Simulation summary

## SrPd2Ga5 [Immm]
r²SCAN results
⟨q_Bader⟩(Sr): 1.40 e
⟨q_Bader⟩(Pd): -1.00 e
⟨q_Bader⟩(Ga): 0.12 e

## ScHf4NbSi4 [P4/m]
r²SCAN results
⟨q_Bader⟩(Sc): 1.38 e
⟨q_Bader⟩(Hf): 1.23 e
⟨q_Bader⟩(Nb): 0.33 e
⟨q_Bader⟩(Si): -1.66 e

## Hf3AlN [Cmcm]
r²SCAN results
⟨q_Bader⟩(Hf): 1.14 e
⟨q_Bader⟩(Al): -1.42 e
⟨q_Bader⟩(N): -2.00 e

## Sr2MgRh4Bi3 [P-4m2]
r²SCAN results
⟨q_Bader⟩(Sr): 1.40 e
⟨q_Bader⟩(Mg): 1.50 e
⟨q_Bader⟩(Rh): -0.98 e
⟨q_Bader⟩(Bi): -0.13 e